Computed values

Formula & Symmetry & Theory & Remark & Formation enthalpy [eV per atom] \\
\hline
Pt2PdGe & Fmmm & DFT-r2SCAN & - & -0.37 \\
VCo2Al & No. 225 & RPA@PBEsol & doubtful: it includes the strain energy of another functional's geometry & -0.39 \\
cubic pyrochlore calcium pyrotantalate & - & MS1 & - & -3.12 \\
Ru3PdAl4 & No. 47 & DFT-HSE06 & doubtful: it includes the strain energy of another functional's geometry & -0.99 \\
GaPTe2 & No. 166 & DFT-PBEsol & - & 0.03 \\
Ti2ZnGe & I4/mmm & DFT-PBEsol & - & -0.46 \\
MgHgS2 & R3m & PET-OMAD-S (machine-learned potential) & - & -0.80 \\
Sb3S2 & No. 166 & PET-OMAD-S (machine-learned potential) & - & -0.12 \\
Mg5Se2Te3 & R3m & PBEsol+D3(BJ) & doubtful: it includes the strain energy of another functional's geometry & -0.89 \\
Li2BaBiP & I4mm & DFT-PBEsol & - & -0.72 \\
Ca3MgC4N8 & No. 166 & PET-OMAD-S (machine-learned potential) & - & -0.88 \\
InAl3As3P & No. 6 & PET-MAD-S 1.6 (machine-learned potential) & - & -0.55 \\